DFT results

1. Ir2ZnGa (space group Fm-3m): HSE12s (remark: doubtful) density of states N(E) averaged over approximately E_F ± 0.4 eV 0.215 states/eV per atom
2. Ga3CuBa (space group I4mm, no. 107), H_i^{0}, 25-atom cell: HSE06 density of states N(E) averaged over approximately E_F ± 0.4 eV 0.349 states/eV per atom